Calculated properties

DFT (LDA) gives Cs4GaVP4 (space group No. 23) an atomic volume of 30.8 Å³/atom.